Simulation summary

Crystal & System & Functional & Remark & Result \\
\hline
initially bare Cu(111), after adsorbing 1.5 H per nm² & reaction 1/2 H2(g) → H(surface), 0.66 nm² cell & r²SCAN+rVV10 & this method missed its lab check & coverage-averaged reaction energy, 0 → this coverage -0.37 eV \\
initially clean Al(110) after adsorption of 13.3 Br atoms per nm² & reaction HBr(g) → Br(surface) + 1/2 H2(g), 0.90 nm² supercell & RPBE//r²SCAN+rVV10 & r2SCAN+rVV10 missed its lab check; a rebuilt layer, which a real surface needn't reach & coverage-averaged reaction energy, 0 → this coverage -1.03 eV \\
initially bare rutile TiO$_2$(110) surface at HBr coverage of 3.5 nm⁻² & reaction HBr(g) → HBr(surface, split or whole), 1.15 nm² supercell & RPBE//r²SCAN+rVV10 & not checked against measurements; sensitive to the slab's thickness & coverage-averaged reaction energy, 0 → this coverage -0.45 eV; coverage-averaged reaction energy, 2.6 nm⁻² → this coverage -0.17 eV \\
a-HfO$_2$, initial OH density 6.7 nm⁻², OH → Br exchange 1.7 nm⁻² & reaction OH(surface) + HBr(g) → Br(surface) + H2O(g), 1.20 nm² supercell & HSE06//r²SCAN+rVV10 & not checked against measurements; a rebuilt layer, which a real surface needn't reach; one patch of a glass that a learned potential made & coverage-averaged reaction energy, 0 → this coverage -0.59 eV; coverage-averaged reaction energy, 0.8 nm⁻² → this coverage -0.42 eV \\
initially bare Mo(100), after adsorbing 5.1 F per nm² & reaction HF(g) → F(surface) + 1/2 H2(g), 0.79 nm² cell & rev-vdW-DF2//r²SCAN+rVV10 & r2SCAN+rVV10 missed its lab check; r2SCAN+rVV10's magnetism here may be an artefact & coverage-averaged reaction energy, 0 → this coverage -1.63 eV \\
β-Si$_3$N$_4$(0001) (6.0 NH$_2$/nm², 6.0 NH/nm²) after F substitution of 2.0 NH$_2$/nm² & reaction NH2(surface) + HF(g) → F(surface) + NH3(g), 1.50 nm² supercell & rev-vdW-DF2//r²SCAN+rVV10 & not checked against measurements & coverage-averaged reaction energy, 0 → this coverage -1.00 eV; coverage-averaged reaction energy, 0.7 nm⁻² → this coverage -1.02 eV \\
initially bare Si(100), with buckled dimers (p(2×2)), after adsorbing 1.7 Br per nm² & reaction Br(g) → Br(surface), 1.18 nm² cell & RPBE//r²SCAN+rVV10 & r2SCAN+rVV10 missed its lab check on metals & coverage-averaged reaction energy, 0 → this coverage -3.11 eV \\
F-substituted bixbyite In$_2$O$_3$(111) (initially bare, 1.7 O nm⁻² replaced, 2 F for each) & reaction O(surface) + F2(g) → 2 F(surface) + 1/2 O2(g), 1.78 nm² supercell & RPBE//r²SCAN+rVV10 & not checked against measurements & coverage-averaged reaction energy, 0 → this coverage -4.73 eV \\
fluorinated wurtzite ZnO(0001) surface with 5.6 bridging F atoms per nm², following uptake of 3.7 HF molecules per nm² & reaction HF(g) → HF(surface, split or whole), 1.08 nm² supercell & r²SCAN+rVV10 & not checked against measurements; a rebuilt layer, which a real surface needn't reach; the polar slab has an unscreened field & coverage-averaged reaction energy, 0 → this coverage -1.58 eV; coverage-averaged reaction energy, 1.9 nm⁻² → this coverage -1.47 eV \\
AlN(10-10), with one F on each top Al and one H on each top N, after replacing 2.2 N per nm² by 3 F each & reaction N(surface) + 3/2 F2(g) → 3 F(surface) + 1/2 N2(g), 0.93 nm² cell & HSE06//r²SCAN+rVV10 & not checked against measurements; a rebuilt layer, which a real surface needn't reach & coverage-averaged reaction energy, 0 → this coverage -9.67 eV \\
initially bare Si0.5Ge0.5(100), with buckled dimers (p(2×2)), after adsorbing 1.6 Br per nm² & reaction 1/2 Br2(g) → Br(surface), 1.23 nm² supercell & rev-vdW-DF2//r²SCAN+rVV10 & r2SCAN+rVV10 missed its lab check on metals; one random arrangement of the alloy & coverage-averaged reaction energy, 0 → this coverage -1.99 eV \\
initially clean W(110) after adsorption of 7.1 F atoms per nm² & reaction HF(g) → F(surface) + 1/2 H2(g), 0.85 nm² supercell & RPBE//r²SCAN+rVV10 & r2SCAN+rVV10 missed its lab check & coverage-averaged reaction energy, 0 → this coverage -0.85 eV \\
hydroxylated low-cristobalite SiO$_2$(101) with 4.9 non-geminal silanols per nm², after 1.2 HF per nm² have adsorbed & reaction HF(g) → HF(surface, split or whole), 1.63 nm² supercell & HSE06//r²SCAN+rVV10 & not checked against measurements & coverage-averaged reaction energy, 0 → this coverage -0.96 eV; coverage-averaged reaction energy, 0.6 nm⁻² → this coverage -0.97 eV \\
Ir(111), with a quarter layer of O in fcc hollows (2×2), after adsorbing 11.8 Cl per nm² & reaction HCl(g) → Cl(surface) + 1/2 H2(g), 1.02 nm² supercell & r²SCAN+rVV10 & this method missed its lab check; a rebuilt layer, which a real surface needn't reach; r2SCAN+rVV10's magnetism here may be an artefact & coverage-averaged reaction energy, 0 → this coverage -0.18 eV \\
initially bare amorphous InGaZnO4, after adsorbing 3.4 H per nm² & reaction H(g) → H(surface), 1.16 nm² cell & rev-vdW-DF2//r²SCAN+rVV10 & not checked against measurements; a rebuilt layer, which a real surface needn't reach; one patch of a glass that a learned potential made & coverage-averaged reaction energy, 0 → this coverage -3.27 eV \\
initially bare Ru(0001), after adsorbing 7.9 Br per nm² & reaction Br(g) → Br(surface), 0.76 nm² cell & r²SCAN+rVV10 & this method missed its lab check & coverage-averaged reaction energy, 0 → this coverage -3.42 eV \\
Cl/InP(110) with 5.4 Cl atoms nm⁻² adsorbed on the originally clean surface & reaction Cl(g) → Cl(surface), 1.47 nm² supercell & RPBE//r²SCAN+rVV10 & r2SCAN+rVV10 missed its lab check on metals; a rebuilt layer, which a real surface needn't reach & coverage-averaged reaction energy, 0 → this coverage -2.81 eV \\
HBr-adsorbed β-Ga$_2$O$_3$(010) (rearranged, initially clean, 5.1 molecules/nm²) & reaction HBr(g) → HBr(surface, split or whole), 1.37 nm² supercell & r²SCAN+rVV10 & not checked against measurements; a rebuilt layer, which a real surface needn't reach & coverage-averaged reaction energy, 0 → this coverage -2.37 eV; coverage-averaged reaction energy, 2.9 nm⁻² → this coverage -2.09 eV \\
initially bare Pt(111), after adsorbing 15.0 Br per nm² & reaction Br(g) → Br(surface), 0.80 nm² cell & rev-vdW-DF2//r²SCAN+rVV10 & r2SCAN+rVV10 missed its lab check; a rebuilt layer, which a real surface needn't reach; r2SCAN+rVV10's magnetism here may be an artefact & coverage-averaged reaction energy, 0 → this coverage -2.15 eV \\
F-substituted monolayer MoS$_2$ with 11.5 S atoms per nm² replaced & reaction S(surface) + HF(g) + 1/2 H2(g) → F(surface) + H2S(g), 1.40 nm² supercell & r²SCAN+rVV10 & not checked against measurements & coverage-averaged reaction energy, 0 → this coverage 1.41 eV; coverage-averaged reaction energy, 8.6 nm⁻² → this coverage 1.58 eV \\
Cl/TiN(100) with 8.4 Cl atoms nm⁻² adsorbed on the originally clean surface & reaction HCl(g) → Cl(surface) + 1/2 H2(g), 0.71 nm² supercell & r²SCAN+rVV10 & not checked against measurements & coverage-averaged reaction energy, 0 → this coverage -1.37 eV \\
4H-SiC(0001), with one H on each top Si atom, after adsorbing 12.2 O per nm² & reaction H2O(g) → O(surface) + H2(g), 0.98 nm² supercell & HSE06//r²SCAN+rVV10 & r2SCAN+rVV10 missed its lab check on metals; a rebuilt layer, which a real surface needn't reach; on the hexagonally stacked one of this polytype's two terraces & coverage-averaged reaction energy, 0 → this coverage -1.66 eV \\